According to transition-state theory on HSE06-D3(BJ)//r²SCAN+rVV10, the reaction CoCp(CO)2 → Co(C5H5)(CO)* + CO (neutral ligand's displacement) on α-cristobalite SiO2(101) with 4.9 single silanols per nm² (1.63 nm² cell) (remark: not checked against measurements; the products lie above the transition state) has a log k (base 10, s⁻¹) referenced to the adsorbed state, T = 300 °C of -2.0 and a log k (base 10, s⁻¹) referenced to the adsorbed state, T = 400 °C of 0.3. According to transition-state theory on ωB97M-V//r²SCAN+rVV10, the etch step (*Ge)GeF3 → *GeF + GeF2(g) (GeF2 leaving; once the site has reacted with 2 F2) on Si0.5Ge0.5(100)-(2×1), with one F on each dimer atom (1.22 nm² cell) (remark: r2SCAN+rVV10 missed its lab check on barriers; one random arrangement of the alloy; other bonds change too; the products lie above the transition state) has a log10 of the rate constant for crossing the barrier (in s⁻¹) at 25 °C of -8.3, a log10 of the rate constant for crossing the barrier (in s⁻¹) at 250 °C of 1.1 and a log10 of the rate constant for crossing the barrier (in s⁻¹) at 600 °C of 6.1. At the transition-state theory on r²SCAN+rVV10 level, the reaction ZrCp(NMe2)3 → Zr(C5H5)(NMe2)2* + NMe2* (dissociative adsorption) on bare β-Si3N4(0001) (1.50 nm² cell) (remark: this method missed its lab check on barriers) shows a decadic logarithm of the unimolecular rate constant (s⁻¹) for reaction of the adsorbed complex at 100 °C of -3.7, a decadic logarithm of the unimolecular rate constant (s⁻¹) for reaction of the adsorbed complex at 200 °C of -0.3, a decadic logarithm of the unimolecular rate constant (s⁻¹) for reaction of the adsorbed complex at 300 °C of 2.0 and a decadic logarithm of the unimolecular rate constant (s⁻¹) for reaction of the adsorbed complex at 400 °C of 3.6. According to transition-state theory on HSE06-D3(BJ)//r²SCAN+rVV10, the reaction GeH3Cl(g) → GeH3* + Cl* (dissociative adsorption) at neighbouring atoms of two dimers in one row (bare Si and bare Si) on otherwise H-terminated Si(001)-(2×1) (2.36 nm² supercell) (remark: r2SCAN+rVV10 missed its lab check on barriers) has a log k (base 10, s⁻¹) referenced to the adsorbed state, T = 1000 °C of 12.0.